r²SCAN predicts that Au₃NbPd₄ in I4/mmm has a nearest neighbours (Nb–Pd) of 2.76 Å and a nearest neighbours (Pd–Au) of 2.76 Å. r²SCAN gives Ag₄F₇Sc in C2/m a calculated band gap of 1.31 eV. r2SCAN+rVV10 predicts that Ce₃Cs₄NaSe₈ in R3̄m has a spin polarisation of current of 100 %. r2SCAN+U predicts that NiO₄PtZn in Imma has an elastic constant (C11) of 233 GPa, an elastic constant (C12) of 119 GPa, an elastic constant (C13) of 139 GPa, an elastic constant (C22) of 340 GPa, an elastic constant (C23) of 148 GPa and an elastic constant (C33) of 233 GPa.